HSE06 hybrid DFT gives a film, in (10-10) orientation, of Sc2Co3Al (about 9 Å thick (on the ordered crystal's own axes), with Ir for the outermost Co) a calculated E_g of 0.00 eV.
HSE06 hybrid DFT predicts that ZrPd9Au2 (P4/mmm) has an electronic DOS in a window of about ±0.4 eV centered on the Fermi energy of 0.534 states/eV per atom.
MS-B86bl predicts that Nb_Ta in MgTaNi2 (P4/mmm, no. 123) (1 in 8) (remark: doubtful: it includes the strain energy of another functional's geometry) has a substitution energy E_sub of 0.19 eV.
r²SCAN+SOC predicts that the (11-20) face of YCuSi (P-6m2, no. 187) (4.1 Å film) has a calculated E_g of 0.00 eV.
r2SCAN meta-GGA gives Ag2Al3 (R-3m, no. 166) an electronic DOS in a window of about ±0.4 eV centered on the Fermi energy of 0.284 states/eV per atom.
HSEsol gives a two-dimensional (2D) nanosheet of La2PbI2 (R-3m, no. 166) (1 layer) a calculated minimum vertical band gap of 0.788 eV.
HSE06 hybrid DFT gives the (11-20) face of Mg4RhAu2Ag (R-3m, no. 166) (11.3 Å film) (remark: doubtful: it includes the strain energy of another functional's geometry) a surface formation energy of 1.03 J/m2.
DFT (PBEsol) predicts that V_Co^0 in W3CoB3 (Cmcm, no. 63) (42-atom cell) has an electronic DOS in a window of about ±0.4 eV centered on the Fermi energy of 0.382 states/eV per atom.
LDA+U predicts that the (010) face of HfTi2GeO8 (Immm, no. 71) (9.7 Å film) has a calculated minimum vertical band gap of 1.738 eV.
r2SCAN meta-GGA predicts that the (11-20) face of RhCoPt2 (R-3m, no. 166) (8.1 Å film) has an electronic DOS in a window of about ±0.2 eV centered on the Fermi energy of 1.068 states/eV per atom, a spin polarization around the Fermi energy of -44.29 % and a maximum site-projected spin moment of 2.272 μ_B.
DFT (PBEsol) gives the (111) face of Rb2ReCl6 (Fm-3m, no. 225) (5.7 Å film) (remark: not the ground state) an E_vac − E_CBM of 4.16 eV.
r2SCAN meta-GGA gives VPd3Cu2 (P4/mmm, no. 123) a length of lattice vector a of 2.749 Å, a c-axis length of 10.69 Å, a density ρ of 10.22 g/cm3, an avg. NN distance r_NN of 2.628 Å and a minimum interatomic distance of 2.601 Å.
DFT-LDA predicts that Vac_W^0 (16-fold site) in V9W4 (R-3m, no. 166) (52-atom cell) has an electronic DOS in a window of about ±0.4 eV centered on the Fermi energy of 1.030 states/eV per atom.
DFT (PBEsol) gives P_S in Ti2S3 (R-3, no. 148) (1 in 18) an electronic DOS in a window of about ±0.4 eV centered on the Fermi energy of 0.569 states/eV per atom.
DFT (PBEsol) gives TiV3Ru8Ni4 (I4/mmm, no. 139) a K_0 of 277 GPa.
r2SCAN meta-GGA predicts that the (111) face of Y6Al2O (Fm-3m, no. 225) (10.9 Å film) has a work function φ of 3.57 eV.
DFT (PBEsol) predicts that the (311) surface of Y3Al (Pm-3m) (8.5 Å film) has a work function φ of 3.20 eV.
PET-MAD-S 1.6+D3(BJ) (machine-learned potential) predicts that ordered Hg0.5Zn0.5S0.5Te0.25Se0.25 (Cm, no. 8) has a cell volume per atom of 25.1 A^3/atom.
HSE03+SOC predicts that the (001) face of ordered WGe0.5Si1.5 (P2_1/m, no. 11) (7.9 Å film) (remark: doubtful: it includes the strain energy of another functional's geometry) has a surface formation energy of 2.46 J/m2.
HSE06 hybrid DFT gives Os substituting for Ru in CeRuSi3 (I4mm) (1 in 5) (remark: doubtful: it includes the strain energy of another functional's geometry) a substitution energy E_sub of 0.47 eV.
r2SCAN meta-GGA gives Y8GaSe4S3 (R-3m, no. 166) an E_f of -2.01 eV atom⁻¹.
HSEsol predicts that a film, in (110) orientation, of CdSnSb2 (about 14 Å thick, with P for the outermost Sb) has an E_vac − E_CBM of 4.33 eV.
r2SCAN meta-GGA predicts that P_N (site 3 of 3) in Ti2Nb2CN3 (P4mm, no. 99) (1 in 12) has a length of lattice vector a of 3.122 Å, a c-axis length of 8.782 Å, a mean dopant-site bond length (CN = 6) of 2.371 Å and a lattice volume change on a per-atom basis of 3.919 %.
r2SCAN meta-GGA predicts that the (11-20) face of Ba2NiGe (R3m, no. 160) (8.5 Å film) has an electronic DOS in a window of about ±0.2 eV centered on the Fermi energy of 1.008 states/eV per atom.
r2SCAN meta-GGA predicts that Mo substituting for Ta in KLa2TaO6 (R3) (1 in 4) has a total magnetic moment per cell of 1 μ_B and a maximum site-projected spin moment of 0.567 μ_B.
r2SCAN meta-GGA predicts that TaNi6Ga (P4/mmm, no. 123) has a cell volume per atom of 11.5 A^3/atom.
r²SCAN+SOC predicts that the (010) face of Mo2N3 (Cm, no. 8) (17.1 Å film) (remark: doubtful) has a work function φ of 4.10 eV.
r²SCAN+rVV10 gives the (100) face of ordered Ga0.2Al0.8P0.4As0.6 (I-4m2, no. 119) (5.9 Å film) an ionization potential (IP) of 5.67 eV.
r2SCAN meta-GGA predicts that Mo_Al in delafossite AgAlO2 (R-3m, no. 166) (1 in 7) has a total magnetic moment per cell of 3 μ_B.
BEEF-vdW predicts that B_C (site 2 of 3) in Nb8C3N5 (Amm2, no. 38) (1 in 6) (remark: doubtful: it includes the strain energy of another functional's geometry) has a substitution energy E_sub of 1.25 eV.
r2SCAN meta-GGA predicts that a neutral Rb vacancy in Rb2KMnF6 (I4/m) (30-atom cell) has a total magnetic moment per cell of 11 μ_B and a maximum site-projected spin moment of 3.435 μ_B.
HSE06 hybrid DFT predicts that V_Cu^0 (next to 2 Cu and 6 Sn) in AuCu6Sn5 (Pm, no. 6) (24-atom cell) has an electronic DOS in a window of about ±0.4 eV centered on the Fermi energy of 0.316 states/eV per atom.